Calculated properties

With binary-encounter-Bethe (BEB) theory on Hartree-Fock orbitals with an ωB97M-V threshold, we obtain for gaseous MoCl(PMe3)2 (name: chlorobis(trimethylphosphine)molybdenum) (remark: not checked against measurements; Hartree-Fock's electronic state may differ from DFT's) a maximum total electron ionization cross section σ_max of 33.8 Å² and an incident electron energy at maximum ionization cross section of 69 eV. With HSE06 (partly with r²SCAN force constants) + T-matrix and Boltzmann transport, we obtain for a N-for-O substitution in monoclinic Ga2O3 (N off-center from the threefold O site adjoining two tetrahedrally coordinated Ga, charge state +1, at 1×10²⁰ defects cm⁻³, excluding scattering by free carriers) (remark: the same calculation in r2SCAN missed its lab check on dopants that give free carriers; the longest shear waves are probably too slow) an average mass-only phonon-defect scattering rate at 1 THz of 5.9e-05 ns⁻¹.